Simulation summary

According to transition-state theory on RPBE with PBEsol's prefactor, a single Rh adatom at an In-substituted A-type step of Rh(111), with every second edge atom replaced by In (remark: the same calculation in r2SCAN+rVV10 missed its lab check on barriers; the added element's arrangement is assumed; only a scale, as the barrier is under 3 kT) has a per-path rate constant for adatom hopping on the terrace at 400 °C of 2e+11 s⁻¹.
At the PBEsol on HSE06 geometries level, As on Si's site in beta-Si3N4 in P63/m (charge -2, spin 1/2, about C1 symmetry) (remark: this charge is never the stable one) shows a total spin population on the As atoms of 0.52 electrons, a total spin population on the N atoms of 0.37 electrons and a total spin population on the Si atoms of 0.12 electrons.
At the r2SCAN molecular dynamics level, the recoil ejection of Cl from the surface of clean Si(100)-p(2×2) buckled-dimer surface after addition of 3.4 Cl atoms per nm² (chlorine at the very top of the slab, attached through 1 Cl–Si bond, recoiling perpendicularly outward, 0 K, 1.18 nm² cell) (remark: this method missed its lab check on differences between elements' cohesive energies; from the kinematics of one elastic head-on hit from behind, so not a sputtering threshold) shows a He ion energy required to give the threshold recoil in a head-on elastic collision of 13.9 eV, a Ne ion energy required to give the threshold recoil in a head-on elastic collision of 5.46 eV, an Ar ion energy required to give the threshold recoil in a head-on elastic collision of 5.07 eV, a Kr ion energy required to give the threshold recoil in a head-on elastic collision of 6.04 eV, a Xe ion energy required to give the threshold recoil in a head-on elastic collision of 7.54 eV and an incident e⁻ energy at the onset of ejection by direct momentum transfer of 76.0 keV.
At the HISS level, the complex formed by interstitial H and a W-for-In substitution in InGaZnO$_4$ in P2/m, #10 (ordered-cation cell, In site, coordination number 6 (O), d$_{avg}$ = 2.19 Å, M = 1 μB (q = +3), M = 2 μB (q = +2)) (remark: the pair isn't bound at some charges; such values missed their lab check) shows a lattice relaxation energy in charge state +3, starting from the relaxed structure of charge state +2 of 1.01 eV, an electron–phonon coupling strength (Huang–Rhys factor) in charge state +3, from the geometry of charge state +2 of 22, a ħΩ (charge +3, +3/+2 configuration coordinate) of 42 meV, a lattice relaxation energy in charge state +2, starting from the relaxed structure of charge state +3 of 1.01 eV, an electron–phonon coupling strength (Huang–Rhys factor) in charge state +2, from the geometry of charge state +3 of 23 and a ħΩ (charge +2, +3/+2 configuration coordinate) of 40 meV.
According to r2SCAN ΔSCF on r2SCAN+rVV10 geometries, an O atom (bonded to C, and to 2 W of the surface) of intact adsorbed MeCHO on W(110) (clean surface) (at a coverage of 0.88/nm²) (remark: its lab check passed, but had no case like this) has an O 1s BE (vs. E$_F$, one-point calibration to experiment) of 531.44 eV.
According to scalar-relativistic Hartree-Fock, an isolated neutral Ru–Ru atom pair (lowest state found, referenced to the free atoms) (remark: not checked against measurements) has an energy relative to the separated atoms at R = 0.3 Å of 11357.5 eV, an energy relative to the separated atoms at R = 0.35 Å of 7811.5 eV, an energy relative to the separated atoms at R = 0.4 Å of 5405.0 eV, an energy relative to the separated atoms at R = 0.45 Å of 3817.0 eV, an energy relative to the separated atoms at R = 0.5 Å of 2788.7 eV and an energy relative to the separated atoms at R = 0.6 Å of 1589.6 eV.
According to CCSD(T)//PBE0-D3(BJ), the gas-phase reaction Si(nBu)(OMe)3 → Si(OMe)3 + nBu has a BDE at 298 K of 393.3 kJ mol⁻¹.
According to DFT-r2SCAN, (C_O + H) near the a-SiO$_2$/a-InGaZnO$_4$ interface (model 2) (1.7 Å from interface 1 on the amorphous SiO$_2$ side) (remark: one site in one model; the passivant doesn't stay bonded at the defect; its depth differs with its charge; not checked against measurements) has a H binding energy at fixed charge state q = +2 (free-atom reference, positive = bound) of 3.29 eV.
At the PBEsol on r2SCAN+rVV10 geometries level, bulk antipolar orthorhombic (Pbca) HfO2 (remark: not checked against measurements) shows a ΔE$_{tot}$ w.r.t. the bulk P21/c phase of 42.3 meV per cation.
At the ωB97M-V//ωB97X-D3(BJ) level, the gas-phase dissociation Se(NHMe)2⁻ (in loosely held pieces) → Se(NHMe)⁻ + NHMe (remark: not checked against measurements; the ion is at best metastable) shows a 0 K dissociation energy of 0.51 eV.
According to rev-vdW-DF2//r2SCAN+rVV10, the reaction RuCpEt(CO)2 → C9H9O2Ru* + H* (by C-H scission; RuCpEt(CO)2 = dicarbonyl(cyclopentadienyl)(ethyl)ruthenium) at a full inhibitor layer of acetylacetone (enol) (bound by Hacac → C5H7O2* + ½ H2; 2.5 per nm²), less one molecule per cell, on bare Ru(0001) slab (1.57 nm² supercell) (remark: not checked against measurements) has an apparent activation energy relative to the separated reactants of -0.31 eV, an activation energy from the adsorbed state of 0.43 eV, an E$_{TS}$(inhibited) − E$_{TS}$(uninhibited), each at its best site of 2.21 eV and a ΔE$_r$ for forming the adsorbed products from the non-interacting reactants of -0.77 eV.
According to PBEsol + spin-orbit coupling + Landauer transport, the junction of (110)-oriented bcc tantalum with (0001)-oriented hcp ruthenium (lowest-energy of 3 small configurations, bottom to top, 9:11 surface-cell matching, strain up to 0.1%, close-packed rows rotated 5° between crystals, ~25% of atoms randomly swapped between the two interface planes) (remark: the same calculation in r2SCAN missed its lab check on sharp joins of pure metals; the mixing is imposed, and needn't be stable) has a Sharvin-corrected specific resistance of 0.831 fΩ m², a mean electron reflectivity seen from the lower Ta of 59.7 %, a 1 − T̄ for electrons incident from the upper Ru (T̄ = mean transmission probability) of 57.6 % and a Landauer conductance per unit area of 0.7053 ×10¹⁵ S/m².
At the r2SCAN on r2SCAN+rVV10 geometries level, one CH4 molecule in OH-containing amorphous SiO$_2$ (OH/Si molar ratio 1/6, cell composition Si$_{36}$O$_{75}$H$_6$) (at the bottleneck in one periodic cell, closest contact 2.27 Å between H of the gas and O of the glass, opening centred 0.54 Å from the nearest atom of the undisturbed structure) (remark: not checked against measurements; the glass is a bond-switching model) shows a permeation activation energy E$_P$ (maximum along the most favorable pathway through the glass, measured from the free gas) of 1.15 eV and an energy barrier for diffusion along the easiest path through the glass (highest point minus lowest-energy site) of 1.15 eV.
According to HSE06 on r2SCAN geometries, an In atom (bonded to 4 O and 1 H; to 5 O without the defect; 1.82 Å from the defect) at interstitial H (charge -1; as H on metal; nearest metals Zn at 1.7 Å, In at 1.8 Å, Zn at 3.0 Å, In at 3.2 Å and In at 3.3 Å) in amorphous InZnO_x (In/Zn = 2/1) (remark: such values missed their lab check, which had only other elements; a learned potential made the glass; usually not the lowest form at this charge) has a QCC C_Q for In-115 of 186 MHz.
At the HSE06 on r2SCAN+rVV10 geometries level, a free-standing (100) film of 2 cation layers cut from body-centred tetragonal (P42/mnm) AlN (indexed on a 5.3 × 5.3 × 3.1 Å cell, bare) (remark: not checked against measurements; the film left that phase as it relaxed, and what it became depends on the search; the k-mesh can miss a band edge) shows an average ionization potential of the two surfaces of 6.44 eV, an electron affinity referenced to the mean vacuum level of the two surfaces of 1.34 eV and a calculated electronic band gap (counting any surface states) of 5.10 eV.
At the HSE06 ΔSCF level, an O atom (bonded to 3 Hf at 1.97 to 2.26 Å; 5.7 Å into the amorphous HfO2 from the interface) in a stack of amorphous HfO2 on amorphous InGaZnO4 (remark: atoms' shifts narrowly missed their lab check; one small model of the interface; the band offset between the layers probably has the wrong sign) shows a core-level shift (CLS) of O 1s from its mean binding energy at interior sites of the amorphous InGaZnO$_4$ of -1.11 eV.
According to LAK on r2SCAN geometries, an O atom (bonded to 1 In, 2 Ga and 1 Zn at 1.92 to 2.28 Å) in a-InGaZnO (In:Ga:Zn = 3:1:1) (sample 2, generated by quenching, no defect introduced) (remark: such values missed their lab check; a learned potential made the glass) has a nuclear quadrupole coupling constant C_Q of ¹⁷O of -2.22 MHz.
At the r2SCAN with semicore states level, an In atom (bonded to 5 O at 2.12 to 2.18 Å) in amorphous In-Ga-Zn oxide (In:Ga:Zn = 2:2:1) (defect-free, quenched sample 1) (remark: such values missed their lab check, which had only other elements; a learned potential made the glass) shows a QCC C_Q for In-115 of 334 MHz.
At the DFT-r2SCAN level, the nitrogen-on-oxygen substitutional defect in amorphous indium-gallium-zinc oxide (In:Ga:Zn molar ratio of 1:1:4) (charge +1, as N bonded to an O, with O bonded to Ga at 1.91 Å, In at 2.22 Å, and N bonded to Zn at 1.92 Å, Zn at 1.99 Å, In at 2.17 Å) (remark: a learned potential made the glass) shows a bond length d(O-N) of 1.508 Å, a largest harmonic vibrational wavenumber with only the defect atoms free to move of 802 cm-1, a Bader charge of that O of -0.90 e and a Bader charge of that N of -0.84 e.
According to r2SCAN-D4//PBE0-D3(BJ), the gas-phase reaction [Li(NH2)]2 → 2 Li(NH2) (remark: not checked against measurements) has an enthalpy of dissociation at 298 K of 252.1 kJ mol⁻¹.
At the r2SCAN+rVV10 level, Sb(SiMe3)3 adsorbed on α-cristobalite SiO2(101) with 4.9 single silanols per nm² (coverage 0.61 per nm², intact) (remark: this method missed its lab check) shows an energy of adsorption, negative when adsorption is favorable of -0.91 eV.
At the HSE06 (relaxed in HSE06) level, interstitial N$_2$ in a-Ga$_2$O$_3$ (next to a void, where at charge 0 it settles as molecular N$_2$, both N atoms lacking metal bonds, Fermi level at the bottom of the conduction band, N$_2$ gas as the reference state) (remark: a learned potential made the glass; not checked against measurements; without dispersion; one site in one model) shows a defect formation energy E^f[X^q] for q = 0 of 0.20 eV.
According to binary-encounter-Bethe (BEB) theory on Hartree-Fock orbitals with an ωB97M-V threshold, gaseous VEtCl3 (name: trichloro(ethyl)vanadium) (remark: not checked against measurements; Hartree-Fock's electronic state may differ from DFT's) has a 70 eV total electron ionisation (EI) cross-section of 17.3 Å², a 100 eV total electron ionisation (EI) cross-section of 16.9 Å², a 200 eV total electron ionisation (EI) cross-section of 13.4 Å², a 500 eV total electron ionisation (EI) cross-section of 7.89 Å² and a 1000 eV total electron ionisation (EI) cross-section of 4.79 Å².
According to HSE06 on r2SCAN geometries, an O atom (bonded to 3 In; to 3 In and 1 Zn without the defect; 1.38 Å from the defect) at interstitial H (charge -1; as a hydroxyl; nearest metals Zn at 2.4 Å, Ga at 2.5 Å, In at 2.6 Å, In at 2.7 Å and In at 2.8 Å) in a-InGaZnO (In:Ga:Zn = 5:1:3) (remark: such values missed their lab check; a learned potential made the glass; metals trap two of the electrons, and in HSE06 such forms are almost never as stable as charge +1) has a nuclear quadrupole coupling constant C_Q of ¹⁷O of -2.59 MHz.